Within PW6B95-D3(BJ)//ωB97X-D3(BJ), CuCl + SiF₂ → Cu(SiClF₂) (insertion, gas phase) (remark: the same calculation in ωB97M-V missed its lab check on transition metals' reaction enthalpies) is found to have a ΔrH(298 K) of -178.1 kJ mol⁻¹. Within RPBE//rev-vdW-DF2, MoBr4 adsorbed on Mo(110) precovered with 5.3 Br per nm² (1.12 nm² cell) (remark: the same calculation in rev-vdW-DF2 missed its lab check on clean surfaces; it may split as it lands; an adsorbed state may be short-lived) is found to have an adsorption energy penalty vs. the clean surface (positive = weaker binding) of 3.53 eV. The initial uptake of bis(2,4-dimethylpentadienyl)ruthenium after the inhibitor (dimethylamino)trimethylsilane (100 Pa; a layer with a one-molecule gap in each cell wherever it stays, which leaves SiOCH with none) on bare Ru(0001) vs. methylated a-SiO₂ as a SiOCH model (2.8 nm⁻² Si-CH₃, 1.4 nm⁻² OH) (precursor pressure of 10 Pa) was studied in transition-state theory on rev-vdW-DF2//r²SCAN+rVV10 (no better than guessing on published processes) (remark: this method missed its lab check on sticking probabilities; first steps on ideal surfaces, not a film's selectivity; one patch of a glass that a learned potential made; the slab may have a lower form; this approach missed its lab check on selectivity; uptake on Ru(0001) may be too high; uptake on SiOCH may be too low), where its log10 of the Ru(0001)/SiOCH uptake rate ratio at 150 °C equals 11.5, its log10 of the Ru(0001)/SiOCH uptake rate ratio at 250 °C equals 10.2 and its log10 of the Ru(0001)/SiOCH uptake rate ratio at 350 °C equals 9.3. Within HSE06 on r²SCAN geometries, an O atom (bonded to 1 In, 1 Ga and 2 Zn; 2.87 Å from the defect) at an O vacancy holding one H (charge +1; as H on metal; the missing O was bonded to 2 Ga and 2 Zn; nearest metals Zn at 1.6 Å, Zn at 2.2 Å, Ga at 2.3 Å, Ga at 2.6 Å and Ga at 3.5 Å) in amorphous InGaZnO4 (cooled at 3 K/ps) (remark: such values missed their lab check; a learned potential made the glass) is found to have a ¹⁷O QCC (C_Q) of -3.07 MHz. The band of the antisymmetric Ru-O stretch of O bonded to three Ru (8 modes per cell) on Ru(0001), with a quarter layer of O in hcp hollows (2×2) (1.0 nm² cell) was studied in GGA-PBEsol (remark: not checked against measurements), where its IIR per cell (E ⊥ surface) equals 0.0 km/mol. Within HSE06 on r²SCAN geometries, interstitial Cu in Si-rich a-SiN:H (13 at.% H) (charge state 0, averaged over cells) (remark: not checked against measurements; the glass is a bond-switching model; the guest binds to a flaw of the glass in some cells) is found to have a migration barrier over 10 Å from the lowest-energy site of 1.22 eV. Within RPBE//r²SCAN+rVV10, the etch step (*O)3SiF + SF4(g) → (*O)2SiF2 + *OSF3 (SF4 breaking the Si-O back bond) on α-cristobalite SiO2(101) with 4.9 single silanols per nm² (1.63 nm² cell) (remark: not checked against measurements) is found to have a ΔE_ads prior to reaction (< 0 when bound) of 0.01 eV and a product energy relative to the separated reactants of 1.62 eV. Within r²SCAN, an O atom (bonded to 1 In and 3 Zn; 3.27 Å from the defect) at an O vacancy (charge +2; the missing O was bonded to 2 In and 2 Zn; nearest metals Zn at 2.1 Å, In at 2.3 Å, In at 2.5 Å, Zn at 3.0 Å and Zn at 3.1 Å) in In-Zn-O in the amorphous phase (In:Zn at. ratio 1:1) (remark: not checked against measurements; a learned potential made the glass; without the cell's charged background, about 0.2 eV higher per unit of positive charge; with the core hole its sign may differ) is found to have an initial-state chemical shift of the O 1s binding energy from its mean in the defect-free film of -0.05 eV and an initial-state ΔBE(O 1s) vs. the same atom without the defect of -0.13 eV.